crystal  system  theory  remark  impurity-induced excess boundary resistance (resistance × area) [fΩ m²]  resistance–area product (RA) [fΩ m²]  average probability of electron reflection [%]  Landauer conductance per unit area [×10¹⁵ S/m²]
carbon impurity at the Σ5 (210)[001] symmetric tilt boundary in fcc copper  interstitial, 1.17 solute atoms per nm²  LAK + Landauer transport  the same calculation in r2SCAN missed its lab check on pure metals' clean boundaries  0.084  0.230  21.0  0.9121